Si(110)/SiO2 interface, Si dangling bond (backed by three Si, a centre of the Pb family) near the interface, 0.9 Å into the Si from interface 1, total charge 0, reaction: Si• + NH3 → Si-NH2 + H by LC-ωPBE (remark: one path at one site in one model; the released atom ends up bonded, not free; an end point may not be fully relaxed; the path dips below its start; not checked against measurements) → energy change of the reaction (products minus reactants) 0.13 eV